Calculated properties

DFT-r2SCAN gives a (1 0 0) slab of InSi23 (Pm-3n, cubic) a surface energy of 1.12 J/m2.
DFT-r2SCAN predicts that the (211) surface of NaCu4Cd2Ga5 (P4/mbm) has a surface energy of 0.73 J/m2.
DFT-r2SCAN predicts that a (3 1 -3) slab of PtIn (C2/m, monoclinic) has a surface energy of 1.08 J/m2.
DFT-r2SCAN predicts that a (1 1 0) slab of Ir6ZnGa4Al (P4mm, tetragonal) has a surface energy of 1.66 J/m2.
r2SCAN+rVV10 predicts that a (2 1 0) slab of Mg3CTe (Pm-3m, cubic) has a surface energy of 1.14 J/m2.
r2SCAN+rVV10 gives a (1 0 2) slab of HgZn6BeTe8 (P-42m, tetragonal) a surface energy of 0.43 J/m2.
DFT-r2SCAN gives the (11-22) surface of Zr9O2N4 (P-3c1) a surface energy of 2.06 J/m2.
DFT-r2SCAN predicts that a (1 0 0) slab of Re2O7 (P21/m, monoclinic) has a surface energy of 0.15 J/m2.
DFT-r2SCAN predicts that a (0 1 0) slab of Na2CaMo6Se8 (P1, triclinic) has a surface energy of 0.34 J/m2.
DFT-r2SCAN predicts that the (010) surface of MnFe4Ga (P-1) has a surface energy of 1.98 J/m2.
DFT-r2SCAN predicts that the (111) surface of Ni6RuZn (P4/mmm) has a surface energy of 2.29 J/m2.
r2SCAN+rVV10 predicts that a (1 3 1) slab of Cs2NiTe2 (Cmmm, orthorhombic) (without spin polarization) has a surface energy of 0.40 J/m2.